| Compound | Space group | Functional | Rh 4d PDOS per atom integrated over occupied states | Centre of gravity of the occupied Rh 4d states with respect to the Fermi energy [eV] | Ga 4s PDOS per atom integrated over occupied states | Centre of gravity of the occupied Ga 4s states with respect to the Fermi energy [eV] | Ga 4p PDOS per atom integrated over occupied states | Centre of gravity of the occupied Ga 4p states with respect to the Fermi energy [eV] |
|---|---|---|---|---|---|---|---|---|
| Ga3 Mg2 Rh2 | #12 | DFT-r2SCAN | 8.6 | -2.58 | 1.2 | -6.61 | 2.4 | -3.41 |